Computed values

antipolar orthorhombic Hf$_{0.5}$Zr$_{0.5}$O$_{2}$ (Pbca) with 12.5% of the cations replaced by Al and 6.25% of the anions by F, stress-free, one quasi-random Hf14Zr14Al4O60F4 cell by PBEsol (remark: not checked against measurements; a more distorted form of the stress-free polar phase is lower) -> energy relative to the polar o-phase (Pca2_1) 11.4 meV per formula unit
antipolar Pbca-HfO$_{2}$ with 3.12% of the host cations replaced by yttrium and 3.12% by tantalum, stress-free, one quasi-random Hf30YTaO64 cell by r2SCAN+rVV10 (remark: not checked against measurements) -> energy relative to the polar o-phase (Pca2_1) -19.9 meV per formula unit
tetragonal (P42/nmc) Hf0.5Zr0.5O2 with La on 3.12% of the cation sites, Al on 3.12% of the cation sites and compensating vacancies on 1.56% of the O sites, stress-free, one quasi-random Hf15Zr15LaAlO63 cell by LDA (remark: the same calculation in r2SCAN+rVV10 missed its lab check; the tetragonal cell is distorted, and is tetragonal only on average) -> energy relative to the polar o-phase (Pca2_1) -6.1 meV per formula unit
antipolar orthorhombic (Pbca) ZrO2 with Al on 12.5% of the cation sites and compensating vacancies on 3.12% of the O sites, stress-free, one quasi-random Zr28Al4O62 cell by r²SCAN (remark: not checked against measurements; the polar phase is strongly distorted) -> energy relative to the polar o-phase (Pca2_1) 43.5 meV per formula unit